Calculated properties

According to MACE-MPA-0 (machine-learned potential), HgSiNP in P3m1 has a K_0 of 96 GPa.

According to PET-OMat-S (machine-learned potential), TaNb2W3 in P1 has a K_0 of 228 GPa.

According to WC, In3P2Sb in I-4m2 has a K_0 of 57 GPa.

According to MACE-MPA-0 (machine-learned potential), FePt3Co2 in Pmmm has a K_0 of 224 GPa.